According to PET-OMAD-S (machine-learned potential), MgCu2-type ScNi2 (under uniaxial strain of -1% in the [001] direction) has a strain energy Es of 0.594 meV atom⁻¹ and an applied uniaxial stress (σ > 0 for tension) of -1.438 GPa. According to SevenNet-0 (machine-learned potential), AgTeO3 [P21/m] has a polycrystalline shear modulus in the Voigt-Reuss-Hill approximation of 26.03 GPa, a Young's modulus (Voigt–Reuss–Hill average) of 67.28 GPa, a ν (Hill average) of 0.292, a polycrystalline longitudinal sound velocity of 3.682 km s⁻¹, a polycrystalline shear wave velocity of 1.995 km s⁻¹ and a ΘD (elastic) of 272.4 K. According to DFT-PBEsol, PrTiGe [P4/nmm] (+2.4% biaxial (100) strain at constant perpendicular cell length) has a nearest-neighbor distance averaged over all atoms of 2.826 angstrom, a shortest Ti–neighbor distance in the first coordination shell of 2.706 angstrom and a longest center-to-vertex distance in the Ti coordination polyhedron of 2.896 angstrom. According to DFT-HSE06, OsRuRh8 [P2/m] (-2% biaxial strain in the (100) plane) has a cell volume per atom of 13.1 A^3/atom.